Crystal & Case & Theory & Remark & Result \\
\hline
rearranged form of amorphous Al2O3 with F & recoil ejection of AlF from the surface, kick along the outward normal to the group AlF as a whole with ligands that it shared with its neighbours, which has 3 Al-O and 1 F-Al bonds to the surface and whose Al lies 2.74 Å below the highest atom, 1.11 nm² cell at 0 K & r2SCAN molecular dynamics & not checked against measurements; a weaker kick sends it skimming sideways, and might free it in the end; a learned potential made the glass; the threshold for a recoil of one of its atoms alone could be quite different & minimum recoil energy for the Al to leave as AlFO 19.9 eV \\
initially bare Mo(110), then modified (added N: 7.2 per nm²) & recoil ejection of MoN from the surface, kick along the outward normal to the group MoN as a whole with ligands that it shared with its neighbours, which has 10 Mo-Mo, 1 Mo-N and 2 N-Mo bonds to the surface and whose Mo lies 1.01 Å below the highest atom, 0.84 nm² cell at 0 K & r2SCAN molecular dynamics & this method missed its lab check on differences between elements' cohesive energies; it probably has to squeeze past another atom; the threshold for a recoil of one of its atoms alone could be quite different & threshold recoil energy (at which the Mo leaves as Mo) 16.0 eV \\
hydroxylated m-HfO$_2$ ($\bar{1}$11) with 2.3/nm² terminal OH and 2.3/nm² bridging OH, subsequently modified by adding HCl (0.8/nm²) & recoil ejection of HfCl from the surface, outward momentum normal to the surface imparted to the entire HfCl moiety, attached via 6 Hf–O bonds with its Hf lying 2.41 Å beneath the topmost atom, 1.31 nm² simulation cell, 0 K & r2SCAN molecular dynamics & not checked against measurements; may be off, as the trajectory didn't conserve energy well; it passes close to another atom; the threshold for a recoil of one of its atoms alone could be quite different & minimum recoil energy for the Hf to leave as HfClO(OH) 14.5 eV \\
initially clean asymmetric-dimer Si(100)-p(2×2) with H added to a coverage of 10.2 × 10¹⁴ atoms/cm² & recoil ejection of H from the surface, outermost H coordinated to 1 Si of the surface, kicked straight out along the normal, lateral cell area 1.18 nm², 0 K & r2SCAN molecular dynamics & this method missed its lab check on differences between elements' cohesive energies & minimum recoil kinetic energy needed to escape the surface 3.60 eV; ratio of threshold recoil energy to frozen-atom removal energy 1.03 \\
initially clean TiN(100) surface with O added to a coverage of 11.2 × 10¹⁴ cm⁻² & recoil ejection of O from the surface, PKA: outermost O with 2 O–Ti bonds to the surface, direction: outward normal, cell: 0.71 nm², temperature: 0 K & r2SCAN molecular dynamics & not checked against measurements & minimum recoil kinetic energy needed to escape the surface 9.78 eV; ratio of threshold recoil energy to frozen-atom removal energy 1.14 \\
clean Al(111) surface after addition of 4.8 Cl/nm² & recoil ejection of AlCl from the surface, kick along the outward normal to the group fragment of 1 Al and 1 Cl as a whole, which has 3 Al-Cl bonds to the surface and whose Al lies 2.08 Å below the highest atom, 0.83 nm² cell at 0 K & r2SCAN molecular dynamics & this method missed its lab check on differences between elements' cohesive energies; a weaker kick already tears the group apart; the fragment may still share charge with the slab where its flight was stopped; the threshold for a recoil of one of its atoms alone could be quite different & minimum recoil energy for the Al to leave as AlCl$_3$ 6.57 eV \\
H-terminated Ge(100)-(2×1) (one H per dimer atom) & recoil ejection of GeH from the surface, surface-normal impulse toward the vacuum on all of GeH, linked to the slab by 3 Ge–Ge bonds, its Ge located 1.45 Å below the uppermost atom, 1.28 nm² cell at 0 K & r2SCAN molecular dynamics & this method missed its lab check on differences between elements' cohesive energies; a weaker kick sends it skimming sideways, and might free it in the end & minimum recoil kinetic energy needed to escape the surface 7.81 eV; ratio of threshold recoil energy to frozen-atom removal energy 1.34 \\
a-Si$_3$N$_4$ with NH$_2$ and NH (reconstructed) + 6.9 HF nm⁻² & recoil ejection of SiF2 from the surface, outward momentum normal to the surface imparted to the entire SiF$_2$ moiety, attached via 2 Si–N bonds with its Si lying 3.41 Å beneath the topmost atom, 1.16 nm² simulation cell, 0 K & r2SCAN molecular dynamics & not checked against measurements; may be off, as the trajectory didn't conserve energy well; it passes close to another atom; a learned potential made the glass; the threshold for a recoil of one of its atoms alone could be quite different & minimum recoil energy for the Si to leave as SiF$_3$ 14.2 eV \\
Si$_{0.5}$Ge$_{0.5}$(100)-(2×1) with one H on each dimer atom, then O added at 6.5 per nm² & recoil ejection of O from the surface, 0 K, 1.22 nm² cell, O kicked outward along the normal, 1 O-Ge and 1 O-Si bonds to the surface, 1.23 Å below the topmost atom & r2SCAN molecular dynamics & not checked against measurements & minimum recoil kinetic energy needed to escape the surface 11.1 eV; ratio of threshold recoil energy to frozen-atom removal energy 1.40 \\
initially bare amorphous InGaZnO$_4$ surface modified by 7.7 added HF per nm² & recoil ejection of H2O from the surface, whole H$_2$O group kicked along the outward surface normal, 1 O–Zn bond to the surface, group's O atom 0.65 Å below the topmost atom, 1.16 nm² cell, 0 K & r2SCAN molecular dynamics & not checked against measurements; may be off, as the trajectory didn't conserve energy well; a learned potential made the glass; the threshold for a recoil of one of its atoms alone could be quite different & minimum recoil kinetic energy needed to escape the surface 1.70 eV; ratio of threshold recoil energy to frozen-atom removal energy 1.00 \\